Simulation summary

r2SCAN+rVV10 run on Ni3Sb [Pm-3m] finished: ΔE_f = -0.11 eV atom⁻¹ [experiment: Ni3Sb (δ, Pmmn): formation enthalpy = -75.3 kJ/mol, or -0.195 eV/atom]
GGA-PBEsol run on trigonal RbMgAsCl6 [No. 149] finished: ΔE_f = -1.44 eV atom⁻¹
GGA-PBEsol run on BaRh2Sn [R-3m] finished: ΔE_f = -0.42 eV atom⁻¹
MS-B86bl run on Mn4BC [I422] finished: ΔE_f = 0.01 eV atom⁻¹
GGA-PBEsol run on tetragonal ScTiAl6 [No. 123] finished: ΔE_f = -0.43 eV atom⁻¹
MS1 run on monoclinic Sn5GeAs6 [No. 8] (remark: doubtful: it includes the strain energy of another functional's geometry) finished: ΔE_f = -0.03 eV atom⁻¹
r²SCAN run on tetragonal Hf5Mg [No. 123] finished: ΔE_f = 0.06 eV atom⁻¹
r²SCAN run on tetragonal LaIr2B2C [No. 139] finished: ΔE_f = -0.66 eV atom⁻¹
GGA-PBEsol run on tetragonal CaPdCuGa2 [No. 119] finished: ΔE_f = -0.50 eV atom⁻¹
r²SCAN run on tetragonal CoRuAu2 [No. 119] finished: ΔE_f = 0.30 eV atom⁻¹
DFT-LDA run on monoclinic Cd2HgZnS4 [No. 8] (remark: doubtful: it includes the strain energy of another functional's geometry) finished: ΔE_f = -0.59 eV atom⁻¹
GGA-PBEsol run on tetragonal Ti4Ni4In2SbAs [No. 82] finished: ΔE_f = -0.54 eV atom⁻¹